Crystal	Space group	Case	Method	Clamped-ion permittivity ε∞ used for AMSET transport calculations
In4S3	Pnnm	temperature: 900, bands: hse06, carriers: holes, doping: 19	perturbation theory (r²SCAN)	9.9
sulvanite NbCu3Te4	-	temperature: 600, bands: hse06, carriers: electrons, doping: 19	perturbation theory (r²SCAN)	9.0
CdAsP	I2_12_12_1	temperature: 600, bands: hse06, carriers: electrons, doping: 19	perturbation theory (r²SCAN)	11.1
GaGeAsTe	R3m	temperature: 300, bands: hse06, carriers: electrons, doping: 19	perturbation theory (r²SCAN)	11.0
LaPb4NaSe6	I4_1/amd	temperature: 600, bands: hse06, carriers: holes, doping: 19	perturbation theory (r²SCAN)	11.7
SnBi2Te4	R-3m	temperature: 600, bands: hse06, carriers: holes, doping: 19	perturbation theory (r²SCAN)	24.6
AlInHgSe4	I-4	-	perturbation theory (r²SCAN)	7.0
SnZnHgTe4	I-4	temperature: 600, bands: hse06, carriers: electrons, doping: 19	perturbation theory (r²SCAN)	10.4
CdAg4Si2Te7	C2	temperature: 600, bands: hse06, carriers: holes, doping: 19	perturbation theory (r²SCAN)	10.0
Bi2MgSr2	Cmc2_1	temperature: 600, bands: hse06, carriers: holes, doping: 19	perturbation theory (r²SCAN)	9.9
GeSiBr	P-3m1	temperature: 300, bands: hse06, carriers: electrons, doping: 19	perturbation theory (r²SCAN)	7.3
RhInS3	I4_1/amd	temperature: 600, bands: hse06, carriers: electrons, doping: 19	perturbation theory (r²SCAN)	10.0